DFT results

r2SCAN predicts that Ca3CeNp2N6 (C2/m) has a shortest Np–N distance of 2.37 Å, a shortest Ce–N distance of 2.41 Å and a shortest Ca–N distance of 2.56 Å.
r2SCAN gives N2 Ti1 Zr2 (C2/m) a shortest Ti–N distance of 2.03 Å and a shortest Zr–N distance of 2.24 Å.
r2SCAN+rVV10 predicts that Na2Cu(CO3)2·3H2O (P21/c) has a shortest H–O distance of 0.97 Å, a shortest C–O distance of 1.25 Å, a shortest Cu–O distance of 1.94 Å and a shortest Na–O distance of 2.32 Å.
r2SCAN predicts that Hf1 Ti3 Zn2 (P4/mmm) has a shortest Ti–Zn distance of 2.75 Å and a shortest Hf–Ti distance of 3.00 Å.
r2SCAN predicts that Mn1 Nb1 Ru1 Sn1 (F4̄3m) has a shortest Mn–Sn distance of 2.76 Å, a shortest Nb–Mn distance of 2.76 Å and a shortest Nb–Ru distance of 2.76 Å.
r2SCAN+rVV10 predicts that Ag1 Gd2 K1 Se4 (Cmcm) has a shortest Ag–Se distance of 2.59 Å, a shortest Gd–Se distance of 2.89 Å and a shortest K–Se distance of 3.17 Å.
r2SCAN+rVV10 gives Ba3 Bi4 Pd4 (Pmmm) a shortest Pd–Bi distance of 2.67 Å, a shortest Ba–Pd distance of 3.55 Å and a shortest Ba–Bi distance of 3.56 Å.
r2SCAN predicts that HfZrFe4 (F-43m) has a closest Fe–Fe contact distance of 2.49 Å, a shortest Hf–Fe distance of 2.93 Å and a shortest Zr–Fe distance of 2.93 Å.